Task: estimate the r²SCAN result for an In atom (neighbours O at 2.05, 2.12, 2.13 and 2.42 Å; nearest metal Zn at 2.83 Å; 2.08 Å from the defect) with the most spin in its sphere at an O vacancy (charge +1; the missing O was bonded to 1 In, 1 Ga and 1 Zn; nearest metals Zn at 1.9 Å, In at 2.1 Å, Ga at 2.1 Å, Ga at 3.1 Å and Zn at 3.7 Å) in amorphous InGaZnO4 of low density (4.75 g/cm³) (remark: a learned potential made the glass; this form is never the stable one in HSE06).
Answer: s-like net spin within the atom's PAW radius 0.150 electrons, n_p↑ − n_p↓ within the atomic PAW sphere 0.093 electrons and atomic d spin population ρ_d within the PAW radius 0.001 electrons